the CuTh$_{2}$ (101) surface (space group I4/mcm) (slab thickness = 11.1 Å) was studied in r²SCAN, where its density of states N(E) averaged over approximately E$_{F}$ ± 0.2 eV equals 1.137 states/eV per atom.
A neutral Cs$_{i}$ center in Tl$_{2}$KCsO$_{2}$ (space group P$\bar{1}$) (36-atom supercell, referenced to the pure elements) was studied in r²SCAN, where its formation energy equals 1.6 eV.
Within GGA-PBEsol, a Sr$_{Rb}$ center in cubic rubidium magnesium fluoride (12.5% Sr substitution) (remark: doubtful) is found to have a net spin magnetic moment per cell of 0.330 Bohr magnetons and a largest single-site spin moment (m$_{max}$) of 0.004 Bohr magnetons.
Within r²SCAN, B substituting for Al in γ-TiAl (space group P4/mmm) (12.5% B) is found to have an a-axis length of 2.803 Å, a c of 3.918 Å, a mean dopant-site bond length (CN = 12) of 2.738 Å and a ΔV$_{atom}$/V$_{atom}$ of -4.258 %.
Within r²SCAN, the CuPt-ordered Ga$_{2}$PAs (11$\bar{2}$0) surface (slab thickness = 7.8 Å) is found to have a surface formation energy of 0.8 J/m².
SnSr$_{2}$S$_{4}$ (space group Ama2) was studied in r²SCAN, where its calculated largest energy gap near the Fermi level equals 3.075 eV and its calculated electronic gap between occupied and empty levels equals 3.075 eV.
Within GGA-PBEsol, the high-temperature tetragonal niobium oxyphosphate (100) surface (slab thickness = 6.5 Å) is found to have a mean distance to the closest neighbouring atom of 1.615 Å, a film thickness measured between the outermost atomic centers of 6.145 Å and a minimum nearest-neighbour distance of 1.461 Å.
A Fe$_{Co}$ center in Cu$_{2}$AgCo (space group P3m1) (11.1% Fe substitution) was studied in r2SCAN+rVV10, where its density of states N(E) averaged over approximately E$_{F}$ ± 0.4 eV equals 0.451 states/eV per atom, its spin polarization near the Fermi level equals -36.39 %, its net spin magnetic moment per cell equals 18.03 Bohr magnetons and its largest single-site spin moment (m$_{max}$) equals 3.163 Bohr magnetons.